Simulation summary

formula & space group & method & mean electron mass [electron masses] \\
\hline
Na₂Fe(AsO₄)(CO₃) & No. 11 & r²SCAN+U & 18.00 \\
Ca₃In₂NpN₆ & No. 12 & r2SCAN & 2.40 \\
MgMnSb₂S₄Br₂ & No. 12 & r²SCAN+rVV10 & 0.56 \\
TlFeCl₅ & No. 2 & r²SCAN+U+rVV10 & 3.20 \\
Rb2C2 & Pnma & r2SCAN & 2.00 \\
Tl₂CeAcS₄ & No. 10 & r²SCAN+rVV10 & 7.10 \\
Pu₂OSeBr₂ & No. 26 & r²SCAN+rVV10 & 18.00 \\
C₁₆H₁₀CdN₄O₄S₂ & No. 2 & r²SCAN+rVV10 & 16.00 \\
MnWO₃F₂ & No. 63 & r²SCAN+U & 2.20 \\
Al(IO₃)₃ & No. 173 & r2SCAN & 0.96 \\
Ca₂Mg(BO₃)₂ & No. 12 & r2SCAN & 0.98 \\
AcNpN2I & P21/m & r²SCAN+rVV10 & 11.00 \\
Cu₆OF₁₁ & No. 1 & r2SCAN & 3.20 \\
Na₃NiH₅ & No. 63 & r2SCAN & 0.58 \\
Ce₂O₂Te & No. 139 & r2SCAN & 1.20 \\
Sr2YUO6 & P21/c & r²SCAN+U & 2.20 \\
BaCa₂(PO₄)₂ & No. 148 & r2SCAN & 2.10 \\
CoSbS & No. 29 & r2SCAN & 1.90 \\
Sm3BiO7 & Cmcm & r2SCAN & 0.71 \\
KSbF6 & P42/mcm & r2SCAN & 0.93 \\
Ca₃Ta₂O₈ & No. 88 & r2SCAN & 8.70 \\
NiGaRhO₄ & No. 91 & r²SCAN+U & 0.77 \\
1T-ZrS2 & P-3m1 & r²SCAN+rVV10 & 0.73 \\
CsRbAuSb & No. 11 & r²SCAN+rVV10 & 0.52 \\
PbEu2SnTe4 & P4/mmm & r²SCAN+rVV10 & 0.28 \\
KLi₄TlBi₂ & No. 123 & r2SCAN & 0.12 \\
CuS3Br & Pmna & r2SCAN & 0.89 \\
hexagonal BaBr₂ & No. 189 & r²SCAN+rVV10 & 0.57 \\
CaCTeO5 & Pbca & r2SCAN & 1.90 \\
Yb(BH₄)₂ & No. 84 & r2SCAN & 0.67 \\
BaSrTeS & R3m & r²SCAN+rVV10 & 0.41 \\
Tl₄UO₅ & No. 87 & r2SCAN & 48.00 \\